Computed values

AlO6ScY2 (R3); B3LYP (remark: doubtful: it includes the strain energy of another functional's geometry); E_mix (ref. YAlO3 and YScO3, both R-3): 17.11 meV per atom